{"formula": "CdZn₂Te₃", "sg": "Cmc2₁, no. 36", "case": "Bi substitutional on Te (next to 1 Cd and 3 Zn), 1 in every 18 substituted", "xc": "DD-RSH-CAM", "remark": "doubtful", "net μ_spin per cell [μ_B]": 1}